Q: What does DFT-PBEsol give for Rh on a lattice site in diamond cubic silicon (Fd-3m) (neutral charge state with 1 unpaired electron) (remark: rough, as its electronic state depends on the k-points)?
A: The distance from Rh to Si (the nearest Si) is 2.30 Å, the stretching force constant between Rh and Si (the nearest Si) is 9.7 eV/Å², the distance from Rh to Si (the 2nd to 4th nearest Si) is 2.31 Å and the stretching force constant between Rh and Si (the 2nd to 4th nearest Si) is 8.6 eV/Å².